{"formula": "orthorhombic TaWGeSi₃", "sg": "Amm2", "xc": "PW91", "D(E) averaged from about 0.2 eV below to about 0.2 eV above E_F [states/eV per atom]": 0.254}
{"formula": "hexagonal NbMoSe₂Te₂", "sg": "P6̄m2", "xc": "rev-vdW-DF2", "volumetric mass density [g/cc]": 7.136, "average nearest-neighbour interatomic distance [Å]": 2.669, "a [Å]": 3.494, "c [Å]": 13.25, "Nb-site bond length averaged over the 6 nearest neighbours [Å]": 2.615}
{"formula": "tetragonal ordered Hf₀.₇₅Zr₀.₂₅O₂", "sg": "P4̄m2", "case": "-1.6% biaxial strain in the (100) plane", "xc": "GGA-PBEsol", "effective mass of electrons [m₀]": 0.85}
{"formula": "LiCo4Au2Cd", "sg": "Pmmm", "xc": "GGA-PBE", "remark": "doubtful: it includes the strain energy of another functional's geometry", "ΔE_f [eV per atom]": 0.35}
{"formula": "WO3", "sg": "Pm-3m", "xc": "GW (G0W0@PBE)", "calculated energy band gap [eV]": 1.14, "observed": "WO3 (γ, monoclinic I): band gap = 2.6 eV (298 K)"}
{"formula": "α-MoSi2", "sg": "I4/mmm", "xc": "optB88-vdW", "calculated energy band gap [eV]": 0.00}
{"formula": "orthorhombic H₂SeO₄", "sg": "P2₁2₁2₁", "case": "-0.5% uniaxial strain along [010]", "xc": "HSE06@PBE", "calculated energy band gap [eV]": 5.68}
{"formula": "trigonal In₂AlAsSb₂", "sg": "P3m1", "case": "+1.6% biaxial strain in the (0001) plane, other dimensions held", "xc": "r²SCAN+SOC", "remark": "doubtful", "D(E) averaged from about 0.2 eV below to about 0.2 eV above E_F [states/eV per atom]": 0.027}